Simulation summary

Compound & Case & Functional & Remark & Result \\
\hline
uncovered (0001) surface of the hexagonal phase of La2O3 & ordered monolayer of the alcohol C8H18O (R-OH → RO* + H*, R = octyl, H* on a surface anion), packing density 2.99 molecules/nm², 2 per supercell & optB88-vdW on rev-vdW-DF2 geometries & not checked against measurements; includes a rearrangement of the surface & per-molecule reaction energy ΔEr (from the uncoated surface and gaseous reactant, ΔEr < 0 favorable) -2.00 eV \\
clean (001) surface of monoclinic ZrO2 & ordered monolayer of the thiol C6H6S (R-SH → RS* + H*, R = phenyl, H* on a surface anion), packing density 3.73 molecules/nm², 1 per supercell & rev-vdW-DF2 & not checked against measurements; the surface may rebuild to a lower form & per-molecule reaction energy ΔEr (from the uncoated surface and gaseous reactant, ΔEr < 0 favorable) -1.57 eV; energy change per unit area on reaction of the gas with the uncoated surface (negative if energy is released) -5.9 eV/nm² \\
clean RuAl(110) surface & ordered monolayer of the carboxylic acid C3H6O2 (R-COOH → RCOO* + ½ H2, R = ethyl), packing density 3.19 molecules/nm², 2 per supercell & BEEF-vdW on rev-vdW-DF2 geometries & not checked against measurements; r2SCAN+rVV10's magnetism here may be an artefact & per-molecule reaction energy ΔEr (from the uncoated surface and gaseous reactant, ΔEr < 0 favorable) -1.13 eV; WF of the uncoated surface 4.91 eV \\
bare rutile TiO2(110) & ordered monolayer of the phosphonic acid C10H6F17O3P (R-PO(OH)2 → RPO3H* + H*, R = 1H,1H,2H,2H-perfluorodecyl, H* on a surface anion), 2.09 molecules per nm², 2 per cell & BEEF-vdW on rev-vdW-DF2 geometries & not checked against measurements; sensitive to the slab's thickness & per-molecule reaction energy ΔEr (from the uncoated surface and gaseous reactant, ΔEr < 0 favorable) -2.75 eV \\
hydroxylated rutile SnO2(110), with 4.7 terminal OH and 4.7 bridging OH per nm² & ordered monolayer of the silanetriol C10H7F17O3Si (O-H* + R-Si(OH)3 → O-Si(OH)2R* + H2O, R = 1H,1H,2H,2H-perfluorodecyl), packing density 3.11 molecules/nm², 2 per supercell & r2SCAN+rVV10 on rev-vdW-DF2 geometries & not checked against measurements; sensitive to the slab's thickness; the silanes aren't cross-linked & per-molecule reaction energy ΔEr (from the uncoated surface and gaseous reactant, ΔEr < 0 favorable) -1.41 eV \\
clean nickel (111) surface & ordered monolayer of the thiol C18H38S (R-SH → RS* + ½ H2, R = octadecyl), packing density 5.5 molecules/nm², 2 per supercell & optB88-vdW on rev-vdW-DF2 geometries & not checked against measurements & per-molecule reaction energy ΔEr (from the uncoated surface and gaseous reactant, ΔEr < 0 favorable) -3.69 eV \\